Computed values

## zinc indium telluride ZnIn2Te4 in P-42m, tetragonal
r2SCAN+rVV10 and r2SCAN results
remark: signs depend on the cell's orientation
d14: 5.7 pC/N
d36: 7.0 pC/N

## B19 IrW
DFT (r2SCAN) results
plasma frequency along the a axis: 6.8 eV
b-axis plasma energy: 7.0 eV
c-axis plasma frequency: 6.3 eV